Computed values

Calculations on a suspended 0.85 nm diameter [2-1-10]-oriented nanowire of Al3Ir [P6_3/mmc, hexagonal] (16 atoms/cell, cell formula Al12Ir4, 300 K, I ∥ wire axis) with PBEsol + non-self-consistent spin-orbit coupling on rescaled r²SCAN geometries (remark: not checked against measurements; partly reconstructed from the ideal cut) yield a conductance in the ballistic limit of 2.95 G₀, a ballistic conductance normalised to cross-sectional area of 0.399 ×10¹⁵ S/m², a per-area ballistic conductance ratio (G/A)/(G/A)_bulk of 1.49 and a conductivity relative to bulk at the same constant relaxation time of 0.933.